First-principles data

formula	space group	system	theory	computed band-gap energy [eV]
InGa3AlP5	R3m	-	HSE	2.03
In2GaP2Sb	P3m1	(11-20)-oriented surface, 4.3 Å thin film	HSE	2.22